Calculated properties

[DFT (r2SCAN)] Ta segregated to the Σ3 (111)[11̄0] symmetric tilt GB in body-centred cubic W, 1.44 at/nm² of solute (remark: this method missed its lab check): energy change on moving the solute from its most stable bulk W site to the most stable segregation site (negative if bound) = -0.22 eV